Simulation summary

Within r2SCAN meta-GGA, cubic ScNi3Cu2 intermetallic [P2_13, No. 198] is found to have a shear modulus μ of 76 GPa and a Young's modulus of 198 GPa.
hexagonal tungsten platinum carbide W3PtC2 [P-6m2, No. 187] was studied in r2SCAN meta-GGA, where its shear modulus μ equals 202 GPa and its Young's modulus equals 510 GPa.
Within r2SCAN+rVV10, triclinic Cr2Sn3O8(P2O7)2 [P-1, No. 2] is found to have a shear modulus μ of 24 GPa and a Young's modulus of 60 GPa.
Within r2SCAN meta-GGA, orthorhombic MgSb2S4 [Pnma, No. 62] is found to have a shear modulus μ of 20 GPa and a Young's modulus of 48 GPa.
SrBiGe(OH)Se3 [C2/m] was studied in r2SCAN+rVV10, where its shear modulus μ equals 17 GPa and its Young's modulus equals 44 GPa.
Within r2SCAN+U, Ba3Ni2Cr(P2O7)3 [P-1] is found to have a shear modulus μ of 34 GPa and a Young's modulus of 87 GPa.
tetragonal hafnium zirconium ruthenium silicide HfZrRu4Si2 [P4/mmm, No. 123] was studied in r2SCAN meta-GGA, where its shear modulus μ equals 118 GPa and its Young's modulus equals 303 GPa.
Within r2SCAN meta-GGA, Mn2Au2OS3 [P-6m2] is found to have a shear modulus μ of 22 GPa and a Young's modulus of 60 GPa.
Within r2SCAN+U, monoclinic titanium vanadium oxide TiVO4 [C2/m, No. 12] is found to have a shear modulus μ of 108 GPa and a Young's modulus of 272 GPa.
alpha-SnWO4 was studied in r2SCAN meta-GGA, where its shear modulus μ equals 44 GPa and its Young's modulus equals 111 GPa.
monoclinic CoPO2Cl3 [P2_1/c, No. 14] was studied in r2SCAN+U+rVV10, where its shear modulus μ equals 7 GPa and its Young's modulus equals 20 GPa.
Within r2SCAN meta-GGA, rhombohedral nickel iridium oxide Ni3IrO6 [R3, No. 146] is found to have a shear modulus μ of 86 GPa and a Young's modulus of 225 GPa.
Within r2SCAN meta-GGA, Nd2Ir2O7 [Fd-3m] is found to have a shear modulus μ of 78 GPa and a Young's modulus of 207 GPa.
monoclinic Na2HgGeO4 [C2/c, No. 15] was studied in r2SCAN meta-GGA, where its shear modulus μ equals 20 GPa and its Young's modulus equals 54 GPa.
Within r2SCAN meta-GGA, tetragonal scandium titanium nitride ScTi2N3 [P4/nmm, No. 129] is found to have a shear modulus μ of 185 GPa and a Young's modulus of 449 GPa.
Within r2SCAN meta-GGA, tetragonal ScMnCo intermetallic [P4_122, No. 91] is found to have a shear modulus μ of 42 GPa and a Young's modulus of 111 GPa.
Sr6Mg13Sb13 [P-3] was studied in r2SCAN meta-GGA, where its shear modulus μ equals 24 GPa and its Young's modulus equals 59 GPa.
Within r2SCAN meta-GGA, Pr2Ge2O7 [Fd-3m] is found to have a shear modulus μ of 102 GPa and a Young's modulus of 262 GPa.
tetragonal niobium vanadium oxide Nb2VO3 [P4/mmm, No. 123] was studied in r2SCAN meta-GGA, where its shear modulus μ equals 141 GPa and its Young's modulus equals 354 GPa.
Within r2SCAN meta-GGA, rhombohedral titanium vanadium gold carbide TiV2Au2C2 [R-3m, No. 166] is found to have a shear modulus μ of 85 GPa and a Young's modulus of 221 GPa.
orthorhombic Hg5Ga16Ge3As24 [Pmm2, No. 25] was studied in r2SCAN meta-GGA, where its shear modulus μ equals 33 GPa and its Young's modulus equals 86 GPa.
monoclinic NaLaMgTeO6 [P2_1, No. 4] was studied in r2SCAN meta-GGA, where its shear modulus μ equals 70 GPa and its Young's modulus equals 177 GPa.
triclinic Ba4Sr12LaAsS16 [P-1, No. 2] was studied in r2SCAN+rVV10, where its shear modulus μ equals 33 GPa and its Young's modulus equals 82 GPa.
orthorhombic cadmium telluride CdTe [Pnnm, No. 58] was studied in r2SCAN+rVV10, where its shear modulus μ equals 12 GPa and its Young's modulus equals 31 GPa. Experiment gives CdTe (F-43m) a shear modulus of 14.2 GPa. Experiment gives CdTe (zincblende, F-43m) a Young's modulus of 37 GPa.
triclinic copper indium molybdenum iodide CuInMo3I8 [P-1, No. 2] was studied in r2SCAN+rVV10, where its shear modulus μ equals 7 GPa and its Young's modulus equals 19 GPa.
Within r2SCAN+rVV10, tetragonal potassium strontium nitride KSr3N6 [P4/nmm, No. 129] is found to have a shear modulus μ of 17 GPa and a Young's modulus of 44 GPa.
triclinic FeW4(N2)2(N3)22Br [P1, No. 1] was studied in r2SCAN+rVV10, where its shear modulus μ equals 5 GPa and its Young's modulus equals 14 GPa.
Within r2SCAN meta-GGA, monoclinic potassium lanthanum vanadium oxide K3La2V3O12 [C2/c, No. 15] is found to have a shear modulus μ of 23 GPa and a Young's modulus of 59 GPa.
Within r2SCAN meta-GGA, GdUO4 [I41/amd] is found to have a shear modulus μ of 47 GPa and a Young's modulus of 130 GPa.
half-Heusler YAuSn [F-43m] was studied in r2SCAN meta-GGA, where its shear modulus μ equals 46 GPa and its Young's modulus equals 117 GPa.
orthorhombic molybdenum gallium boride Mo2GaB2 [Cmmm, No. 65] was studied in r2SCAN meta-GGA, where its shear modulus μ equals 92 GPa and its Young's modulus equals 247 GPa.
Within r2SCAN+U, rhombohedral copper aluminum oxide CuAl3O6 [R-3, No. 148] is found to have a shear modulus μ of 145 GPa and a Young's modulus of 362 GPa.